DFT results

Within r2SCAN meta-GGA, monoclinic Hf2FeCo6 in No. 12 is found to have a total magnetic moment per atom of 1.16 μ_B/atom.
Within r2SCAN meta-GGA, zircon gadolinium vanadate (under uniaxial strain of +1.5% in the [110] direction) is found to have a total magnetic moment per atom of 1.17 μ_B/atom.
tetragonal NbMnPd6 in No. 123 (10 GPa) was studied in HSE06 hybrid DFT, where its total magnetic moment per atom equals 0.60 μ_B/atom.
tetragonal CoPt2Zn in No. 99 (keeping the CoNi2Zn lattice) was studied in MVS, where its total magnetic moment per atom equals 0.45 μ_B/atom.
Within r2SCAN meta-GGA, tetragonal Re3Pt12Ni in No. 123 is found to have a total magnetic moment per atom of 0.43 μ_B/atom.
Within rev-vdW-DF2, hexagonal Mo3VS8 in No. 187 is found to have a total magnetic moment per atom of 0.06 μ_B/atom.
Within DFT (PBEsol), cubic perovskite CaVO3 (remark: doubtful: the k-mesh, or the interpolation on it, may be too coarse) is found to have a total magnetic moment per atom of 0.05 μ_B/atom.
KTlRuF6 in F-43m was studied in DFT-LDA, where its total magnetic moment per atom equals 0.22 μ_B/atom.